Computed values

formula  space group  system  functional  remark  result  lab value
(100) zinc tin nitride surface  Pca21  film thickness 5.9 Å  PBE+D3(BJ)  -  calculated VBM–CBM gap 0.49 eV  -
ordered Ge0.2Si0.8C  I-4m2  -  PBE  -  lattice parameter a 3.136 Å; c lattice constant 22.16 Å  -
(10-10) wurtzite aluminum nitride surface  P63mc  film thickness 16.3 Å  PBEsol  -  calculated VBM–CBM gap 2.74 eV  bulk AlN (P63mc): band gap 6.1 eV (direct)
SiO2  -  (10-10) film, about 7 Å thick  PBEsol  -  lattice parameter a 4.950 Å; b-axis lattice constant 5.442 Å; mean nearest-neighbour distance 1.565 Å; thickness between the outermost atoms 6.189 Å  -
ordered InTe0.5Se0.5  P4/mmm  -  LDA  -  average volume per atom 26.4 Å³/atom  -
TaWS3Se  P3m1  neutral Se vacancy (VSe), supercell size: 24 atoms  r2SCAN  doubtful  DOS near EF (about ±0.4 eV) 0.383 states/eV per atom  -
SnGeCr2Te6  -  two-dimensional (2D) nanosheet  HSE06  -  calculated VBM–CBM gap 0.90 eV  -
FeCoNi  C2/m  -  MEAM (force field)  without LO-TO splitting  highest phonon wavenumber at q = 0 (without LO–TO splitting) 289 cm⁻¹  -
rutile GeO2  P42/mnm  neutral Ge vacancy, 24-atom cell  PBEsol  -  average outward breathing displacement of the defect's nearest neighbours 0.066 Å; max. displacement of host atoms 0.086 Å  -
YTaC2  R-3m  (11-20) surface, 6.5 Å film  r2SCAN  -  surface energy 2.37 J m⁻²  -
HfZrSi2O8  I-4m2  Ge incorporated on the Si sublattice (GeSi) (site 2 of 2), 1 out of 8  PBE  doubtful: it includes the strain energy of another functional's geometry  energy of substitution 3.72 eV  -
willemite-II silicon nitride  I-43d  -  PBE  -  lattice parameter a 6.488 Å  -
hafnium ditelluride  -  two-dimensional (2D) nanosheet  r2SCAN  -  work function 4.76 eV  -
Ti8C5  R-3m  O incorporated on the C sublattice (OC) (site 3 of 3), 1 out of 10  PBEsol  -  lattice parameter a 6.071 Å; c lattice constant 14.62 Å; mean dopant-site bond length (CN = 6) 2.141 Å; relative change in volume per atom -0.863 %  -
ordered InP0.5Sb0.5  P3m1  -  PBEsol  -  lattice parameter a 4.369 Å; c lattice constant 7.219 Å; D_calc 5.321 g/cm³; mean nearest-neighbour distance 2.622 Å; average distance from P to its 4 nearest neighbors 2.609 Å  -
MgCd2ZnS4  Pm  neutral S vacancy (next to 3 Cd and 1 Mg), 32-atom cell  HSE06@PBE  -  calculated largest spacing between adjacent energy levels near the Fermi level 2.906 eV; calculated HOMO-LUMO energy gap ΔEHL 2.906 eV  -
HfTaTiRuO8  P-1  -  PBEsol  -  DOS near EF (about ±0.4 eV) 0.354 states/eV per atom; electron spin polarization in an energy window around EF -62.90 %; highest spin moment of any atom 0.794 μB  -
rutile-type zirconia  -  La incorporated on the Zr sublattice (LaZr), 1 out of 8  PET-OMat-S (machine-learned potential)  -  energy of substitution 3.05 eV  -
beta-zirconium monosilicide  Cmcm  -  LDA  -  DOS near EF (about ±0.2 eV) 0.277 states/eV per atom  -
(100) TiBrCl surface  P4/nmm  film thickness 11.0 Å  LDA  -  conduction band minimum below the vacuum level 3.99 eV  -
2H-tungsten diselenide  -  -  LDA  -  calculated VBM–CBM gap 0.93 eV  band gap 1.2 eV (n-type)
Janus SnSSe  P3m1  -  PBE+D3(BJ)  -  average volume per atom 24.0 Å³/atom  -
CuSi2N3  Cmc21  -  HSE06  -  calculated VBM–CBM gap 4.24 eV  -
calcium sulfate  F-43m  -  HSE06@PBE  -  calculated minimum direct energy gap 6.639 eV  -
ScGa2Al3N6  Cm  -  HSEsol  -  calculated largest spacing between adjacent energy levels near the Fermi level 4.422 eV; calculated HOMO-LUMO energy gap ΔEHL 4.422 eV  -
(100) ordered K0.6Na0.4Cl surface  Immm  film thickness 4.2 Å  PBEsol  -  mean nearest-neighbour distance 2.774 Å; geometric slab thickness excluding atomic radii 8.470 Å; smallest interatomic separation 2.613 Å  -
cubic strontium disilicide  -  neutral H at an interstitial site (H_i), supercell size: 24 atoms, chemical potential limit: Si-rich  PET-MAD-S 1.6 (machine-learned potential)  -  ΔEf 0.34 eV  -
zinc-blende SiGe  F-43m  (110) surface, 11.9 Å film, hydrogen-capped  r2SCAN  doubtful: it includes the strain energy of another functional's geometry  excess energy per unit surface area vs. the bulk and free H2 molecules 0.231 J m⁻²  -
bcc rubidium  -  Cs on a lattice site (CsRb), 1 out of 32  r2SCAN  -  DOS near EF (about ±0.4 eV) 0.855 states/eV per atom  -
W2Si3C5  R3m  In incorporated on the Si sublattice (InSi) (site 2 of 3), 1 out of 12  PBEsol  -  energy of substitution 3.21 eV  -
ScInO3  R3c  -  MACE-MPA-0+D3(BJ) (machine-learned potential)  -  average volume per atom 12.4 Å³/atom  -
FeNiB2  Amm2  neutral Fe vacancy (VFe), supercell size: 24 atoms  PBEsol  -  DOS near EF (about ±0.4 eV) 0.441 states/eV per atom; electron spin polarization in an energy window around EF -1.50 %; net spin magnetic moment per cell 3.939 μB; highest spin moment of any atom 0.938 μB  -